We ran GGA-PBEsol on CuAu-ordered InGaP2 (remark: doubtful) and found that its Voigt–Reuss–Hill shear modulus is 40.41 GPa, its Young's modulus (Voigt–Reuss–Hill average) is 103.9 GPa, its ν (Hill average) is 0.286, its longitudinal acoustic velocity (polycrystalline average) is 5.455 km/s, its isotropic aggregate VS is 2.987 km/s and its θD^el is 350.8 K.

When CuAu-ordered GaAlAs2 [P-4m2] is calculated with PET-OMat-S (machine-learned potential), the Voigt–Reuss–Hill shear modulus is 39.61 GPa, the Young's modulus (Voigt–Reuss–Hill average) is 98.28 GPa, the ν (Hill average) is 0.241, the longitudinal acoustic velocity (polycrystalline average) is 5.180 km/s, the isotropic aggregate VS is 3.027 km/s and the θD^el is 348.1 K.

When chalcopyrite BeSiAs2 [I-42d] is calculated with PET-OMat-S (machine-learned potential), the Voigt–Reuss–Hill shear modulus is 55.12 GPa, the Young's modulus (Voigt–Reuss–Hill average) is 133.3 GPa, the elastic stiffness c11 is 128.6 GPa, the elastic stiffness c12 is 49.80 GPa, the elastic stiffness c13 is 49.66 GPa and the elastic stiffness c33 is 131.7 GPa.

When monoclinic Cd2Sn2AsP3 [C2] is calculated with GGA-PBE, the Voigt–Reuss–Hill shear modulus is 27.02 GPa, the Young's modulus (Voigt–Reuss–Hill average) is 69.51 GPa, the maximum phonon frequency at Γ (simulation cell) is 317.4 cm-1, the formation energy referenced to the I-42d phases of CdSnAs2 and CdSnP2 is 2.778 meV atom⁻¹, the ν (Hill average) is 0.286 and the longitudinal acoustic velocity (polycrystalline average) is 4.311 km/s.

When monoclinic CuGaSeTe [Cc] is calculated with GGA-PBE, the Voigt–Reuss–Hill shear modulus is 26.03 GPa and the Young's modulus (Voigt–Reuss–Hill average) is 67.25 GPa.

When trigonal W4Se5Te3 [P3m1] is calculated with PBE+D3(BJ), the Voigt–Reuss–Hill shear modulus is 44.27 GPa, the Young's modulus (Voigt–Reuss–Hill average) is 104.8 GPa, the elastic stiffness c11 is 181.0 GPa and the elastic stiffness c12 is 30.43 GPa.

We ran SevenNet-0 (machine-learned potential) on Ba2TiPbO6 [P4mm] and found that its Voigt–Reuss–Hill shear modulus is 61.56 GPa, its Young's modulus (Voigt–Reuss–Hill average) is 152.8 GPa, its elastic stiffness c11 is 212.3 GPa, its elastic stiffness c12 is 66.56 GPa, its elastic stiffness c13 is 56.96 GPa and its elastic stiffness c33 is 129.2 GPa.

When orthorhombic Fe2Co3Ni3 [Pmmm] is calculated with EAM (force field), the Voigt–Reuss–Hill shear modulus is 60.42 GPa and the Young's modulus (Voigt–Reuss–Hill average) is 161.1 GPa.